{"formula": "monoclinic Sc₂InAl₂N₅", "sg": "C2/m", "xc": "DFT (r2SCAN)", "softest optical mode frequency at q = 0 (negative if unstable) [1/cm]": 132.7, "direction-averaged lattice contribution to the thermal conductivity at room temperature [W/mK]": 6.175, "lattice thermal conductivity (κxx + κyy + κzz)/3 at room temperature with one isotope per element [W/mK]": 6.176}